Computed values

transition-state theory on RPBE//r2SCAN+rVV10 gives the reaction SnH4(g) → SnH3* + H* (dissociative adsorption) at two bonded surface atoms (bare Ge and bare Ge) on otherwise H-covered Ge(110) (1.36 nm² cell) (remark: r2SCAN+rVV10 missed its lab check on barriers) a log10 of the rate in s⁻¹ per unoccupied site for gas-phase reactant at 1 Torr crossing the barrier at 300 °C of -2.8, a log10 of the rate in s⁻¹ per unoccupied site for gas-phase reactant at 1 Torr crossing the barrier at 400 °C of -2.0 and a log10 of the rate in s⁻¹ per unoccupied site for gas-phase reactant at 1 Torr crossing the barrier at 500 °C of -1.4.
rev-vdW-DF2 predicts that the reaction SiH2Br2* → SiH2Br* + Br* on Si-terminated tetragonal WSi2(112) (remark: this method missed its lab check) has an activation energy (Ea) relative to the adsorbed reactant state of 0.17 eV and an ETS − E(gas-phase reactant) of -0.30 eV.
rev-vdW-DF2 gives 2% biaxially tensile-strained free-standing ML 2H-WSe2 containing one Re_W defect (remark: not checked against measurements) a formation energy of the neutral defect relative to bulk hcp Re and bulk bcc W of 1.48 eV.
r2SCAN on r2SCAN+rVV10 geometries predicts that the reaction Si-CH3 + HF → Si-F + CH4 of one molecule with one Si-CH3 bond in hydrogenated amorphous silicon carbonitride (SiCN:H) with 39% H (modelled as Si36N22C28H54) (at one 1.87 Å bond picked for a low transition state, with the attacked Si bonded to 2 N and 2 C, and the leaving C to 3 H and 1 Si at angles of 110°, 111° and 113° to the bond) (remark: the same calculation in r2SCAN+rVV10 missed its lab check on reaction energies; the glass is a bond-switching model) has a reaction energy E_rxn (w.r.t. the isolated molecule and bare glass, by-product outgassed, negative if downhill) of -1.80 eV.
HISS gives a C vacancy near the SiO2-covered polar faces of 4H-SiC (0.6 Å into the 4H-SiC from interface 2, the C face, (000-1), of 4H-SiC against SiO2, at a site bonded to 4 Si, Fermi level at the VBM of 4H-SiC, against graphite) (remark: one site in one model; not checked against measurements) an E_form(q = 0) of 4.87 eV, an E_form(q = -1) of 8.20 eV and an E_form(q = -2) of 11.80 eV.
DFT (r2SCAN) predicts that cleavage fracture along a (111) sheet of H_i defects in cubic silicon (space group Fd-3m) (H areal density 15.61 nm⁻², i.e. 2 per 2D primitive cell, uncharged cell, interlayer spacing 2.36 Å at the cut) (remark: the guests by themselves already part the crystal) has a rigid decohesion energy at an opening of 2.2 Å of 0.003 J m-2 and a rigid separation energy in the large-separation limit of 0.005 J m-2.
RPBE//rev-vdW-DF2 gives the reaction CH2CHCHCCCH2* → CH2CCCHCHCH* + H* on Al/Ir-terminated IrAl(110) an activation energy (Ea) relative to the adsorbed reactant state of 0.72 eV and an ETS − E(gas-phase reactant) of -1.12 eV.
DD-PBE0 predicts that interstitial O in amorphous In-Ga-Zn oxide (In:Ga:Zn = 2:1:2) (at a site where it rests at charge 0 as a peroxide ion, with O bonded to Ga at 1.88 Å, Zn at 2.01 Å, and O bonded to In at 2.12 Å, Zn at 2.16 Å, In at 2.50 Å, Fermi level at the conduction band minimum, against ½O2) (remark: a learned potential made the glass; not checked against measurements, and a related check on crystals missed; one site in one model) has an E_form, charge state 0 of 0.99 eV and an E_form, charge state -2 of -1.36 eV.
PBEsol ΔSCF on r2SCAN+rVV10 geometries gives a surface Al atom (bonded to 7 Al, and to Si of the adsorbate; 0.3 Å above the adsorbate-free surface's top heavy atom) beside the adsorbed product of the step SiMe3(NMe2) → SiMe3* + NMe2* on clean Al(111) surface (surface concentration Γ = 0.91 nm⁻²) (remark: its lab check passed, but had no case like this; the product may have lower forms) an Al 2p3/2 core-level binding energy relative to EF (calibrated against one experimental peak) of 72.52 eV and a ΔEB(Al 2p3/2) relative to the substrate line of -0.12 eV.
DFT (PBEsol) gives a F_i center in nickel (in the most stable geometry along its diffusion pathway) (remark: the same calculation in RPBE missed its lab check) a trace of the relaxation volume tensor of 14.2 Å³.
DFT (r2SCAN) predicts that an In atom (bonded to 5 O; to 4 O without the defect; 2.40 Å from the defect) at interstitial H (charge +1; as a hydroxyl; nearest metals In at 2.4 Å, In at 2.7 Å, Zn at 2.8 Å, Ga at 2.8 Å and In at 2.9 Å) in a-InGaZnO4 (remark: not checked against measurements; a learned potential made the glass; without the cell's charged background, about 0.2 eV higher per unit of positive charge; with the core hole its sign may differ) has an initial-state In 1s core-level binding energy shift relative to the In average in the defect-free film of 0.26 eV and a change in the atom's initial-state In 1s binding energy on introducing the defect of 0.34 eV.
rev-vdW-DF2 gives CH2CCHC/Ir(111) (remark: this method missed its lab check) a reaction energy of formation from gaseous CH4 and gaseous H2 of 3.56 eV.
rev-vdW-DF2 gives one Sn atom adsorbed on the bare (0001) surface of α-Al2O3 (before reaction with the surface) (remark: the same calculation in r2SCAN+rVV10 missed its lab check; the program warned about an electronic state) a binding energy relative to the free atom (positive = bound) of 1.99 eV.
transition-state theory on HSE06-D3(BJ)//r2SCAN+rVV10 predicts that tricarbonyl(trimethylenemethane)ruthenium adsorbed on a full inhibitor layer of 1,2,4-triazole (bound by triazole + OH* → C2H2N3* + H2O; 3.4 per nm²) on amorphous SiO2 with 4.1 OH/nm² (at a gas pressure of 10 Pa, in a 1.45 nm² simulation cell) (remark: not checked against measurements; one patch of a glass that a learned potential made; the slab has a lower form; with estimated vibrations) has a log10 of the equilibrium site occupancy (fraction of sites) by the intact molecule at 250 °C, neglecting reactions of -8.6.
PW6B95-D3(BJ)//ωB97X-D3(BJ) gives the exit-channel complex of the gas-phase InF3 + SiCl3 → InF2 + SiCl3F abstraction (total electron spin 1/2) (remark: not checked against measurements) an enthalpy change from the free reactants at 298 K of -241.7 kJ mol⁻¹.
LAK ΔSCF on r2SCAN geometries predicts that an O atom (neighbours In at 2.05 Å (which has 5 O), In at 2.06 Å (5 O), In at 2.14 Å (5 O)) in amorphous In-Zn-O with In:Zn = 5:1 (sample 2, generated by quenching, no defect introduced) (remark: not checked against measurements; a learned potential made the glass) has an oxygen 1s core-level binding energy minus its mean value in the film without defects of -0.21 eV.